DFT-PBEsol predicts that Fe<sub>8</sub>Co<sub>3</sub>Ni in C2/m, no. 12 (remark: doubtful: the cell and its end members may not have kept one structure) has a mixing energy relative to Fe<sub>2</sub>Co and Fe<sub>2</sub>Ni in the I4/mmm structure of 3.272 meV/atom.